{"compound": "(010) Ga₂SSeTe surface", "space_group": "#8", "system": "thickness t = 3.9 Å", "method": "HSE", "ionization potential [eV]": 6.14}
{"compound": "GeP", "system": "As_P defect in a sheet, 1 out of 18", "method": "SCAN", "ionization potential [eV]": 5.90}
{"compound": "(11-20) layered LiO₂Rh surface", "system": "thickness t = 9.1 Å", "method": "TASK", "ionization potential [eV]": 3.77}
{"compound": "(11-20) Au₃RbSi surface", "space_group": "#160", "system": "thickness t = 6.8 Å", "method": "HSE", "ionization potential [eV]": 3.67}